With HSEsol, we obtain for Mg8Sn8Sb15As (C2) an E_form of -0.20 eV atom⁻¹.

Calculations on U3Pt3Sn4 (I-43d) with DFT (r2SCAN) yield an E_form of -0.68 eV atom⁻¹.

Calculations on CuC3N3H4Br (P-1) with r2SCAN+D4 yield a total magnetic moment per atom of 0.00 μB per atom.

With r2SCAN+rVV10, we obtain for Sr4PI5 (C2/m) a calculated band gap of 2.30 eV.

Calculations on NiPt15Se16 (Fmmm) with DFT (r2SCAN) yield an E_form of -0.37 eV atom⁻¹.

With DFT (r2SCAN), we obtain for RhAg8Ge8Si7P24 (Cm) a total magnetic moment per atom of 0.00 μB per atom.

Calculations on La2MgTe4 (I-42d) with G₀W₀@r2SCAN (with r2SCAN's spin-orbit coupling added) yield a calculated min. direct gap (G0W0, incl. SOC) of 1.63 eV and a calculated E_g,dir − E_g (G0W0+SOC) of 0.00 eV.

Calculations on hcp Sc(10-10) (P63/mmc) with DFT (r2SCAN) yield an electron work function of 3.59 eV. Experimentally, Sc (hcp, P63/mmc) has a work function of 3.5 eV.

With optB86b-vdW, we obtain for SrPb3S4 (R-3m) a total magnetic moment per atom of 0.00 μB per atom.

With the study of a defect (r2SCAN, against HSE06's band edges), we obtain for Zn on Ga's site in Ag2Ga2SeS3 (C2) a dopant formation energy ΔE_f at E_F = E_VBM + E_g/2 of 0.29 eV.

Calculations on CaWO4 (P2/c) with hybrid DFT (HSE06) yield a calculated band gap of 5.07 eV.

With DFT (r2SCAN), we obtain for Zn2SiO4 phase IV a total magnetic moment per atom of 0.00 μB per atom.